Simulation summary

Co-Fe-Pt compound Co3Fe2Pt (space group Pmm2) | DFT-PBEsol | density of states within about 0.4 eV of the Fermi level 1.139 states/eV per atom | spin polarisation near the Fermi level -41.08 % | largest spin moment on one atom 2.628 μB
ordered Ge0.5Si0.5C (space group P-4m2), In replacing Ge, 1 in 8 | DFT-PBE | substitution energy 2.66 eV